compound & system & theory & remark & result \\
\hline
chlorine at the Σ5 (210)[001] symmetric tilt grain boundary in fcc rhodium & one solute atom per 0.81 nm² & r2SCAN & not checked against measurements; the host has moments that may be an artifact & free-surface segregation energy from a substitutional site in bulk Rh (negative if bound) (solute at its most stable site on either fracture surface) -5.40 eV \\
Ni at the coincidence interface of Rh(111) with Ti-terminated TiN(111) & one solute atom per 1.00 nm², matched at 16:13 surface cells, rotated by 13.9°, TiN strained by -0.4% and -0.4% & r2SCAN & not checked against measurements; an idealized interface, with no sites tried inside the TiN; the conductor would break within itself first & free-surface segregation energy from a substitutional site in bulk Rh (negative if bound) (solute on the Rh fracture surface) -0.20 eV \\